the reaction Mo(OH)* → Mo* + OH* on Si-terminated hexagonal MoSi2(10-11) | r2SCAN+rVV10//rev-vdW-DF2 (remark: the same calculation in rev-vdW-DF2 missed its lab check; the saddle has no imaginary mode on a rigid slab) | energy barrier for the surface reaction from the adsorbed initial state 0.87 eV
AlN (P63mc), ordered alloy with Y on 1 of 2 Al sites, wurtzite structure, neutral AlYN2 cell of symmetry P3m1, Y fills whole (0001) planes, in tension along [0001], other stresses relaxed | r²SCAN | E_strain at tensile strain ε = 15% 165.2 meV/atom | E_strain at tensile strain ε = 17.5% 218.3 meV/atom | E_strain at tensile strain ε = 20% 272.2 meV/atom | E_strain at tensile strain ε = 22.5% 323.6 meV/atom
p(2×2) asymmetric-dimer reconstruction of clean Si(100), surface Si atom (bonded to 3 Si, and to N of the adsorbate; 0.3 Å below the adsorbate-free surface's top heavy atom) beside the adsorbed product of the step HfCp(NMe2)3 → Hf(C5H5)(NMe2)2* + NMe2*, areal coverage of 0.85 per square nanometer | PBEsol ΔSCF on r2SCAN+rVV10 geometries (remark: its lab check passed, but had no case like this; the product may have lower forms) | BE(Si 2p3/2) relative to E_vac of the surface prior to adsorption (single-line experimental calibration) 104.97 eV | Si 2p3/2 BE shift from the substrate signal 0.63 eV
reaction Rh(EtCp)(chd)* → Rh(EtCp)* + chd* on Rh(111), chd: 1,3-cyclohexadiene | RPBE//rev-vdW-DF2 (remark: this method puts whole depositions too far uphill) | reaction energy at infinite separation of the adsorbed species -1.67 eV
oxygen-vacancy–sulfur complex near the amorphous SiO₂/amorphous InGaZnO₄ interface (model no. 2), distance from interface 1 into the amorphous SiO₂: 1.7 Å | HSE06 (remark: one site in one model; includes a wider rearrangement of the stack; not checked against measurements) | binding energy of S relative to a free S atom (positive if bound), charge state +2 before and after binding 3.73 eV | E_b(S) at E_F = E_V of a-InGaZnO₄ (vs. free S atom, E_b > 0 means bound) 3.73 eV | binding energy of S relative to a free S atom (positive if bound), Fermi level at midgap of amorphous InGaZnO₄ 3.73 eV
tetragonal (P4mm) PbTiO₃(001) sandwiched between short-circuited Pt(001) electrodes, PbO-terminated film of 17 cation planes under -2% biaxial strain, fcc Pt electrodes coherently strained to the film, sharp interfaces, monodomain | TASK on r2SCAN+rVV10 geometries (remark: the same calculation in HSE06 missed its lab check) | Φ_n (P pointing away from the interface) 1.88 eV | E_C − E_F at the interface that the polarisation points towards 1.05 eV | p-type Schottky barrier with polarisation pointing away from the interface 0.71 eV | Φ_p (P pointing toward the interface) 1.54 eV
dangling bond on an Al atom bonded to three N, near Si₃N₄/polar-Al₀.₂₅Ga₀.₇₅N interfaces, 0.7 Å into the Al0.25Ga0.75N from interface 1, the metal face, (0001), of Al0.25Ga0.75N against Si3N4, total charge 0, reaction: Al• + H2 → Al-H + H | HSE06 (remark: one path at one site in one model; the H2 is bound to the site; the released atom ends up bonded, not free; not checked against measurements) | E_IS relative to neutral DB + H₂(g) 0.58 eV | E_TS − E(DB⁰) − E(H₂, gas) 1.13 eV | final-state energy on the reaction path, measured from the unreacted neutral dangling bond and isolated H₂ -0.21 eV | total-energy change from separated reactants to separated products 0.93 eV
7 at.% F-doped silica glass (SiOF) modeled as Si₃₆F₈O₆₈, reaction Si-F + HBr → Si-Br + HF of one molecule with one Si-F bond, for one typical Si–F bond of length 1.57 Å, with Si bound to 1 F and 3 O and the departing F bound to 1 Si | rev-vdW-DF2 on r2SCAN+rVV10 geometries (remark: the same calculation in r2SCAN+rVV10 missed its lab check on reaction energies; the glass is a bond-switching model) | E_products − E_reactants (free molecule and empty glass as reactants, byproduct removed to the gas phase) 0.70 eV